We ran DFT (PBE) on a (010)-oriented InSb₃Se₂Te₄ surface (Cm, #8) (film 6.3 angstroms in thickness) and found that its surface formation energy is 0.28 J m⁻². We ran PET-OMat-S (machine-learned potential) on a (0001)-oriented CoNi₂ surface (P-3m1, #164) (film 18.0 angstroms in thickness) and found that its surface formation energy is 1.89 J m⁻².